bare Rh(111), ordered monolayer of the alkyne C20H38 (R-C≡CH → RCC* + ½ H2, R = octadecyl) by r2SCAN+rVV10 on rev-vdW-DF2 geometries (remark: not checked against measurements; a small difference, which magnifies errors) => differential reaction energy per molecule from 4.02 to 4.60 molecules/nm² (negative = favorable) -2.9 eV, differential reaction energy per molecule from 4.60 to 5.36 molecules/nm² (negative = favorable) -2.6 eV
bare RuO2(110), ordered monolayer of the thiol C4H10S (R-SH → RS* + H*, R = butyl, H* on a surface anion) by BEEF-vdW on rev-vdW-DF2 geometries (remark: not checked against measurements; r2SCAN+rVV10's magnetism here may be an artefact; a small difference, which magnifies errors; at one density or more, without spin, though the layer may be magnetic) => differential reaction energy per molecule from 2.55 to 3.40 molecules/nm² (negative = favorable) -1.2 eV, differential reaction energy per molecule from 3.40 to 5.10 molecules/nm² (negative = favorable) -1.2 eV
bare Ta(110), ordered monolayer of the phosphonic acid C6H7O3P (R-PO(OH)2 → RPO3H* + ½ H2, R = phenyl) by optB88-vdW on rev-vdW-DF2 geometries (remark: not checked against measurements; a small difference, which magnifies errors; at one density or more, a proton has passed between the heads, so the equation gives their average form; at one density or more, a ring has leant over, and binds through its carbons) => differential reaction energy per molecule from 4.35 to 5.21 molecules/nm² (negative = favorable) -1.3 eV
rutile TiO2, clean (110) surface, ordered monolayer of the phosphonic acid C11H25O3P (R-PO(OH)2 → RPO3H* + H*, R = undecyl, H* on a surface anion) by r2SCAN+rVV10 on rev-vdW-DF2 geometries (remark: not checked against measurements; sensitive to the slab's thickness; a small difference, which magnifies errors; at one density or more, protons moved, so the layer isn't quite the equation's product) => differential reaction energy per molecule from 2.61 to 3.49 molecules/nm² (negative = favorable) -2.8 eV
bare tetragonal SrTiO3(001), SrO-ended, ordered monolayer of the thiol C4H10S (R-SH → RS* + H*, R = butyl, H* on a surface anion) by BEEF-vdW on rev-vdW-DF2 geometries (remark: not checked against measurements; a small difference, which magnifies errors; at one density or more, protons moved, so the layer isn't quite the equation's product) => differential reaction energy per molecule from 3.30 to 4.95 molecules/nm² (negative = favorable) -0.9 eV
bare RuAl(110) surface, ordered monolayer of the carboxylic acid C7HF5O2 (R-COOH → RCOO* + ½ H2, R = pentafluorophenyl) by BEEF-vdW on rev-vdW-DF2 geometries (remark: not checked against measurements; r2SCAN+rVV10's magnetism here may be an artefact; a small difference, which magnifies errors) => differential reaction energy per molecule from 2.66 to 3.19 molecules/nm² (negative = favorable) -2.2 eV, differential reaction energy per molecule from 3.19 to 3.99 molecules/nm² (negative = favorable) -1.9 eV
bare MgO(100) surface, ordered monolayer of the thiol C6H6S (R-SH → RS* + H*, R = phenyl, H* on a surface anion) by rev-vdW-DF2 (remark: not checked against measurements; a small difference, which magnifies errors; at one density or more, protons moved, so the layer isn't quite the equation's product) => differential reaction energy per molecule from 3.25 to 3.79 molecules/nm² (negative = favorable) -0.8 eV, differential reaction energy per molecule from 3.79 to 4.55 molecules/nm² (negative = favorable) -0.9 eV
rutile GeO2, clean (110) surface, ordered monolayer of the alcohol C18H38O (R-OH → RO* + H*, R = octadecyl, H* on a surface anion) by r2SCAN+rVV10 on rev-vdW-DF2 geometries (remark: not checked against measurements; sensitive to the slab's thickness; a small difference, which magnifies errors; at one density or more, protons moved, so the layer isn't quite the equation's product) => differential reaction energy per molecule from 2.80 to 3.74 molecules/nm² (negative = favorable) -3.1 eV, differential reaction energy per molecule from 3.74 to 4.20 molecules/nm² (negative = favorable) -1.4 eV
rutile SnO2, clean (110) surface, ordered monolayer of the sulfonic acid C10H5F17O3S (R-SO3H → RSO3* + H*, R = 1H,1H,2H,2H-perfluorodecyl, H* on a surface anion) by BEEF-vdW on rev-vdW-DF2 geometries (remark: not checked against measurements; sensitive to the slab's thickness; a small difference, which magnifies errors) => differential reaction energy per molecule from 1.86 to 2.33 molecules/nm² (negative = favorable) -3.7 eV, differential reaction energy per molecule from 2.33 to 3.11 molecules/nm² (negative = favorable) -1.7 eV
bare Ir(111), ordered monolayer of the phosphonic acid C10H6F17O3P (R-PO(OH)2 → RPO3H* + ½ H2, R = 1H,1H,2H,2H-perfluorodecyl) by r2SCAN+rVV10 on rev-vdW-DF2 geometries (remark: not checked against measurements; a thicker slab probably binds a little more strongly; a small difference, which magnifies errors) => differential reaction energy per molecule from 2.24 to 2.62 molecules/nm² (negative = favorable) -2.5 eV, differential reaction energy per molecule from 2.62 to 3.14 molecules/nm² (negative = favorable) -4.3 eV
clean (001) surface of tetragonal, β-Mo2N-structured W2N, ordered monolayer of the thiol C12H26S (R-SH → RS* + ½ H2, R = dodecyl) by optB88-vdW on rev-vdW-DF2 geometries (remark: not checked against measurements; the uncoated surface has a lower, rebuilt form; a small difference, which magnifies errors) => differential reaction energy per molecule from 3.64 to 5.46 molecules/nm² (negative = favorable) -3.6 eV
bare ZrN(100), ordered monolayer of the thiol C10H5F17S (R-SH → RS* + ½ H2, R = 1H,1H,2H,2H-perfluorodecyl) by rev-vdW-DF2 (remark: not checked against measurements; a small difference, which magnifies errors) => differential reaction energy per molecule from 2.73 to 3.18 molecules/nm² (negative = favorable) -1.5 eV, differential reaction energy per molecule from 3.18 to 3.82 molecules/nm² (negative = favorable) -2.2 eV
bare wurtzite ZnO(10-10), ordered monolayer of the alcohol C4H10O (R-OH → RO* + H*, R = butyl, H* on a surface anion) by optB88-vdW on rev-vdW-DF2 geometries (remark: not checked against measurements; a small difference, which magnifies errors; at one density or more, protons moved, so the layer isn't quite the equation's product) => differential reaction energy per molecule from 2.98 to 3.98 molecules/nm² (negative = favorable) -1.9 eV, differential reaction energy per molecule from 3.98 to 4.47 molecules/nm² (negative = favorable) -1.5 eV
bare Mo(110), ordered monolayer of the carboxylic acid C12H22O2 (R-COOH → RCOO* + ½ H2, R = undec-10-enyl) by BEEF-vdW on rev-vdW-DF2 geometries (remark: not checked against measurements; a small difference, which magnifies errors; at one density or more, a carboxylate has bent over, and binds through its carbon too) => differential reaction energy per molecule from 3.58 to 4.09 molecules/nm² (negative = favorable) -1.9 eV, differential reaction energy per molecule from 4.09 to 4.77 molecules/nm² (negative = favorable) -2.4 eV
bare AlN(10-10) surface, ordered monolayer of the thiol C10H5F17S (R-SH → RS* + H*, R = 1H,1H,2H,2H-perfluorodecyl, H* on a surface anion) by optB88-vdW on rev-vdW-DF2 geometries (remark: not checked against measurements; a small difference, which magnifies errors; at one density or more, a packing with broken molecules is lower, so the layer may not last) => differential reaction energy per molecule from 2.16 to 2.59 molecules/nm² (negative = favorable) -3.3 eV, differential reaction energy per molecule from 2.59 to 3.24 molecules/nm² (negative = favorable) -4.9 eV
bare NiAl(110) surface, ordered monolayer of the sulfonic acid C4H10O3S (R-SO3H → RSO3* + ½ H2, R = butyl) by BEEF-vdW on rev-vdW-DF2 geometries (remark: not checked against measurements; a small difference, which magnifies errors) => differential reaction energy per molecule from 3.46 to 4.33 molecules/nm² (negative = favorable) -1.7 eV